An O atom (bonded to 2 Ga and 1 Zn; 3.44 Å from the defect) at an O vacancy (charge +2; the missing O was bonded to 1 In, 1 Ga and 1 Zn; nearest metals Ga at 2.0 Å, Zn at 2.1 Å, In at 2.3 Å, Ga at 2.6 Å and Ga at 3.3 Å) in low-density non-crystalline InGaZnO4 (mass density 5.53 g/cm³) was studied in r2SCAN meta-GGA (remark: not checked against measurements; a learned potential made the glass; includes a lasting rearrangement of the glass; without the cell's charged background, about 0.2 eV higher per unit of positive charge; with the core hole its sign may differ), where its initial-state ΔBE(O 1s) vs. the O mean in the defect-free film equals 0.25 eV and its O 1s binding energy shift without final-state effects, relative to the same atom in the absence of the defect equals -0.13 eV.